When the ligand transfer O* + CF4 → O-CF3* + F*, which hands F to a top In atom (originally bonded to 5 O) on bare bixbyite In2O3(111) (1.78 nm² cell) is calculated with r2SCAN+rVV10, the r(F-In) at the TS, bond formed is 2.15 angstrom, the r(C-O) at the TS, bond formed is 2.06 angstrom, the carbon-fluorine distance in the transition-state geometry, for the bond that breaks is 1.86 angstrom and the lower limit of the imaginary vibrational frequency at the transition state is 343 cm-1.